First-principles data

Calculations on Nb1 Ni1 P1 (Pnma, no. 62) with r2SCAN yield an averaged Nb self-IFC of 212 N/m, an averaged Ni self-IFC of 146 N/m and an averaged P self-IFC of 219 N/m.